DFT results

| Crystal | Space group | Case | Functional | Remark | Result |
|---|---|---|---|---|---|
| I-atom loss on electron ionization of gaseous SnBrI$_3$ (products: SnBrI$_2$⁺ + I + 2 e⁻) | - | - | B2GP-PLYP-D3(BJ)//ωB97X-D3(BJ) | not checked against measurements | thermochemical reaction threshold ΔE(0 K) 10.13 eV |
| a-InGaO (In:Ga = 1:1) | - | O atom (bonded to 3 In; 3.14 Å from the defect) at an O vacancy (charge 0; the missing O was bonded to 3 Ga; nearest metals Ga at 1.5 Å, Ga at 1.7 Å, Ga at 2.5 Å, In at 3.0 Å and Ga at 3.3 Å) | LAK on r2SCAN geometries | such values missed their lab check; a learned potential made the glass | NQCC C_Q for ¹⁷O 3.82 MHz |
| amorphous In-Ga-Zn-O (In:Ga:Zn = 5:1:3) | - | O atom (neighbours Zn at 1.98 Å (which has 4 O), In at 2.08 Å (5 O), In at 2.12 Å (5 O)), defect-free, quenched sample 4 | r2SCAN ΔSCF | not checked against measurements; a learned potential made the glass | O 1s core-level binding energy shift relative to the O average in the defect-free film -0.68 eV |
| cubic Mo$_3$Si (molybdenum silicide) | Pm$\bar{3}$n | (210) surface, outer planes as cut: Mo4Si/Mo/Si/Mo at depths of 0.0/0.5/1.1/1.6 Å | RPBE//rev-vdW-DF2 | not checked against measurements | E$_{surf}$ (at mid-range chemical potentials) 2.71 J m⁻² |
| cleavage of the Si–Ge bond by aqueous HF$_2$⁻ in the SiH(SiH$_3$)$_2$-GeH$_3$ cluster model of SiGe | - | 3 further explicit waters, etchant at 1 mol/L, associative path | PBE0-D3(BJ)/SMD//B3LYP-D4 | this method missed its lab check; a lower path may exist; ωB97M-V's barriers for Ge and SiGe are far above those from measured etch rates | effective activation Gibbs energy at 25 °C (maximum rise above the lowest preceding minimum, reactants included) 121.1 kJ/mol; log10(k$_{Eyring}$/s⁻¹) per bond at 25 °C with 1 mol/L etchant -8.4 |
| (111)-oriented TiN with O on every N site of the next growth layer and H attached to one of every three such O atoms | - | Ga atom (bonded to 3 C, and to O of the surface) of intact adsorbed GaEt3, coverage 1.08 per nm² | r2SCAN on r2SCAN+rVV10 geometries | an idealized termination; the hole is probably overscreened in this small cell | Bader atomic charge q(Ga) in the core-hole final state, hole charge counted 1.58 e; adsorbate's uptake of Bader electrons in response to core ionisation (overstates the charge transfer) 0.35 |
| (101) surface of α-cristobalite SiO$_2$ with a single-silanol density of 4.9 nm⁻² | - | etch step (*O)3SiF + CF4(g) → (*O)2SiF2 + *OCF3 (CF4 breaking the Si-O back bond), 1.63 nm² cell | RPBE//r2SCAN+rVV10 | r2SCAN+rVV10 missed its lab check on barriers | E$_a$ (from the adsorbed state) 3.73 eV; TS energy relative to isolated reactants 3.86 eV; reverse barrier 2.44 eV; effective barrier (largest energy rise from an earlier to a later state along the pathway) 3.86 eV |
| diamond cubic Si | Fd-3m | vacancy of Si next to interstitial O, charge +1, spin 1/2, about C2v symmetry, nucleus: Si with 4 Si at 2.35 to 2.38 Å, 3.63 Å from the atom with the most spin, mean of 2 alike | HSE06 hybrid DFT | - | net spin within the atom's Voronoi cell 0.014 electrons; s-orbital spin population in the atom's PAW sphere 0.002 electrons; PAW-sphere p spin population of the atom 0.003 electrons |
| He–N pair (neutral atoms, isolated) | - | lowest electronic state found, classical scattering by the repulsive part of the potential, by centre-of-mass energy | scalar-relativistic ωB97M-V | not checked against measurements | σ$_{MT}$(E = 100 eV) 0.570 Å²; σ$_{MT}$(E = 300 eV) 0.255 Å²; σ$_{MT}$(E = 1000 eV) 0.0759 Å²; σ$_{MT}$(E = 3000 eV) 0.0184 Å² |
| amorphous Al2O3 with 7.2 OH per nm² | - | reaction GeCl4 → GeCl3* + Cl*, 1.11 nm² cell, gas at 10 Pa | transition-state theory on r2SCAN+rVV10 | this method missed its lab check on sticking probabilities; a lower path may exist; includes a surface proton's move; one patch of a glass that a learned potential made; the saddle may be that of another motion; the slab has a lower form; with estimated vibrations | log10 of the attempt frequency for reaction from the adsorbed state in s⁻¹ at 250 °C 12.5; log10(k/s⁻¹) from the adsorbed state at 250 °C 4.8 |
| Ge(100)-(2×1) with every dimer capped by one SH and one H, the SH groups aligned on one side of the row | - | adsorbed product of the step S-H* + SiMe3(NMe2) → S-SiMe3* + HNMe2, coverage 0.78 per nm² | r2SCAN on r2SCAN+rVV10 geometries | the product may have lower forms | adsorption-induced vacuum level shift ΔE$_{vac}$ (relative to the surface without adsorbate) -0.46 eV |
| gaseous Mo(EtCp)H2 | - | name: (ethylcyclopentadienyl)dihydridomolybdenum | B2GP-PLYP-D3(BJ)//ωB97X-D3(BJ) | not checked against measurements; a ground state's spin is unsure | EA_ad 0.99 eV; anion VDE 1.16 eV |
| amorphous In-Zn oxide (In:Zn = 1:1) | - | O atom (neighbours In at 2.10 Å (which has 6 O), In at 2.18 Å (5 O), In at 2.20 Å (6 O), In at 2.22 Å (6 O)), defect-free, quenched sample 1, 1 eV broadening, energy scale calibrated to ZnO's measured peak | LAK with a full core hole on r2SCAN geometries | such values missed their lab check; a learned potential made the glass | O K-edge XANES onset energy at σ = 0.25 Mb 531.43 eV; centroid energy of the O K-edge absorption spectrum between 528 and 548 eV 538.21 eV; energy of the 1st of 2 peaks in the oxygen K-edge X-ray absorption spectrum 533.9 eV; O K-edge NEXAFS peak energy (2nd peak out of 2) 538.6 eV |
| amorphous-phase InGaZnO$_4$ | - | defect-free | HSE06 on r2SCAN geometries | such values missed their lab check; a learned potential made the glass | mean absolute C_Q(¹⁷O), avg. of 8 quenched samples 3.77 MHz; minimum over 8 quenched structures of the average absolute quadrupolar coupling C_Q for ¹⁷O 3.41 MHz; mean absolute ¹⁷O quadrupolar coupling constant C_Q (maximum of 8 quenched samples) 4.02 MHz; scatter (1σ) of the mean size of the quadrupole coupling C_Q of ¹⁷O (over 8 quenched samples) 0.19 MHz; mean size of the quadrupole coupling C_Q of ⁶⁷Zn (mean over 8 quenched samples) 22.7 MHz; mean size of the quadrupole coupling C_Q of ⁶⁷Zn (lowest of 8 quenched samples) 19.9 MHz |
| an extra Sb atom in amorphous SiO2 | - | charge +3, Fermi level at mid-gap, mean over cells' lowest sites | r2SCAN+rVV10 on r2SCAN geometries | not checked against measurements; a learned potential made the glass | incorporation energy with respect to bulk Sb 7.15 eV; E$_{sol}$ (ref. free Sb atom) 4.36 eV |
| gas-phase dissociative electron attachment e⁻ + SiMe2(tBu) → SiMe(tBu) + CH3⁻ | - | - | PBE0-D3(BJ)//ωB97X-D3(BJ) | not checked against measurements | thermochemical reaction threshold ΔE(0 K) 2.94 eV |